Formula  Symmetry  Case  Functional  Remark  295 K resistivity of a square nanowire, 5 nm × 5 nm cross-section [micro-ohm cm]  295 K resistivity of a square nanowire, 10 nm × 10 nm cross-section [micro-ohm cm]  295 K resistivity of a square nanowire, 20 nm × 20 nm cross-section [micro-ohm cm]
ScCo2Si2  I4/mmm  (100) top surface, current along [010], single crystal with fully diffuse surfaces  r2SCAN + a Boltzmann size-effect model  not checked against measurements; its bulk resistivity comes from a calculation that missed its lab check  57.9  38.6  28.4